Calculated properties

## H_i defect in amorphous In-Zn oxide, cation ratio In:Zn = 1:3, q = 0, H–Zn = 1.73 and 2.13 Å, nearest O at 2.12 Å from H
r²SCAN results
remark: a learned potential made the glass
Bader charge on H: -0.13 e

## O2 on clean CoSi2(111) with a Si-Co-Si trilayer termination, intact molecule, surface coverage 0.91 nm^-2
r2SCAN+rVV10 results
remark: not checked against measurements; at best metastable, as a reacted form is lower in r2SCAN+rVV10; a bond of the surface opens
adsorption energy, defined as E(adsorbate/surface) − E(surface) − E(free adsorbate): -2.20 eV

## copper cluster containing 6 atoms, supported on platinum(111), lowest-lying isomer found, unreacted with the support
GGA-PBEsol results
remark: the same calculation in r2SCAN+rVV10 missed its lab check
per-atom dissociation energy of the supported cluster into isolated adatoms: 0.29 eV
dissociation energy for loss of one atom as an isolated adatom: 0.41 eV
E_f/atom, referenced to the bulk metal: 0.19 eV
binding energy per atom relative to free atoms (positive = bound): 3.88 eV
dissociation energy into adsorbed 4-atom and 2-atom clusters: 0.70 eV
dissociation energy into adsorbed 3-atom and 3-atom clusters: 0.62 eV

## fluorinated silicate glass (SiOF) containing 7 at.% F (Si36F8O68 cell), reaction Si-F + H2 → Si-H + HF of one molecule with one Si-F bond, at the bond with the most stable TS found
r2SCAN on r2SCAN+rVV10 geometries results
remark: barely checked against measurements; the glass is a bond-switching model; probably about 0.2 eV too low, to judge by coupled cluster on molecules
reaction barrier measured from the molecule's most stable state beside the bond: 2.60 eV

## amorphous InGaO_x (In/Ga = 2/1), O atom (bonded to 1 In and 2 Ga; 2.89 Å from the defect) at interstitial H (charge -1; as H on metal; nearest metals Ga at 1.5 Å, Ga at 2.6 Å, Ga at 2.9 Å, In at 2.9 Å and In at 3.3 Å)
r²SCAN results
remark: not checked against measurements; a learned potential made the glass; usually not the lowest form at this charge; includes a lasting rearrangement of the glass; without the cell's charged background, about 0.2 eV higher per unit of positive charge; with the core hole its sign may differ
O 1s binding energy shift in the initial-state approximation, relative to the O mean in the pristine film: 0.13 eV
ΔE_B(O 1s, initial state) with respect to the same site in the defect-free cell: -0.17 eV

## V_O near the interface of m-HfO2 (001) over amorphous SiO2, 2.6 Å into monoclinic HfO2 from interface 2, site bonded to 4 Hf
TASK results
remark: one site in one model; the same calculation in HSE06 missed its lab check
effective U for charge state +1: 0.12 eV

## amorphous Si3N4 network, reaction Si-N + NH3 → Si-NH2 + H-N of one molecule with one Si-N bond, reactant state with the molecule at one representative scissile bond (1.84 Å), target Si centre bound to 4 N, leaving-group N bound to 3 Si at 102° and 118° to the scissile bond
r2SCAN+rVV10 results
remark: a learned potential made the glass; other bonds change too; the molecule is no longer intact at the start
Bader charge on the attacked Si atom: 3.09 e
net atomic charge of the leaving N from Bader analysis: -2.21 e
Bader charge q of the N from the incoming molecule: -1.57 e
QTAIM charge of the transferred H atom: 0.50 e

## reaction Ru(C2H5)Cp(CO)2* → Ru(cyclo[CCHCHCHCH])(C2H5)(CO)2* + H* on Ru(0001) precovered with 10.1 O per nm², lateral cell area: 1.59 nm²
harmonic transition-state theory on optB88-vdW//rev-vdW-DF2 results
remark: the same calculation in rev-vdW-DF2 missed its lab check on clean surfaces' barriers; any barrier to entering the layer is left out; may be too fast, as any rise to the separated fragments isn't counted
log10(reaction probability per collision from the gas) at 300 °C, site blocking by the layer ignored: -3.6

## Al(111) slab with a single I-for-Al substitution at 4.7 Å depth
rev-vdW-DF2 results
h_I above the clean-surface top atomic plane: -4.53 Å
off-centre displacement of the iodine atom: 0.17 Å
I–Al NN distance: 2.96 Å
I Bader charge: -1.05 e
largest shift in a host atom's position: 0.31 Å

## gaseous ZrCl2⁺, cation of: zirconium dichloride
ωB97M-V//ωB97X-D3(BJ) results
ground-state multiplicity: 2

## gaseous LaMe, name: methyllanthanum
ωB97X-D3(BJ) results
ZPE correction: 0.877 eV
minimum harmonic frequency ω_min: 272 cm^-1
maximum harmonic vibrational wavenumber: 3090 cm^-1

## amorphous SiO2 with one OH group to six Si (modelled as Si36O75H6), reaction Si-O + H2 → Si-H + H-O of one molecule with one Si-O bond, at one 1.61 Å bond picked as typical, with the attacked Si bonded to 4 O, and the leaving O to 2 Si at an angle of 157° to the bond
r2SCAN+rVV10 results
remark: barely checked against measurements; the glass is a bond-switching model; probably about 0.2 eV too low, to judge by coupled cluster on molecules
transition state energy E_TS (referenced to the free gas and pristine glass): 2.65 eV
reaction barrier measured from the molecule's most stable state beside the bond: 2.24 eV